Simulation summary

Within DFT (r2SCAN), RuIrSi2 in Cm is found to have an elastic constant (C11) of 503 GPa, an elastic constant (C12) of 170 GPa, an elastic constant (C13) of 251 GPa, an elastic constant (C22) of 441 GPa, an elastic constant (C23) of 116 GPa and an elastic constant (C33) of 402 GPa.

Sc2GeN in R-3m was studied in DFT (r2SCAN), where its elastic constant (C11) equals 241 GPa, its elastic constant (C12) equals 68.4 GPa, its elastic constant (C13) equals 76.8 GPa, its elastic constant (C33) equals 245 GPa, its elastic constant (C44) equals 83.5 GPa and its elastic constant (C14) equals 23.4 GPa.

Ca3Co2O6 in C2/c was studied in r²SCAN+U, where its elastic constant (C44) equals 65.9 GPa, its elastic constant (C55) equals 107 GPa, its elastic constant (C66) equals 53.4 GPa, its elastic constant (C15) equals 33.3 GPa, its elastic constant (C25) equals -11.8 GPa and its elastic constant (C35) equals 8.0 GPa.

BaIn2F8 in C2/m was studied in DFT (r2SCAN), where its elastic constant (C44) equals 41.7 GPa, its elastic constant (C55) equals 52.9 GPa, its elastic constant (C66) equals 13.4 GPa, its elastic constant (C15) equals -2.4 GPa, its elastic constant (C25) equals -19.9 GPa and its elastic constant (C35) equals -15.1 GPa.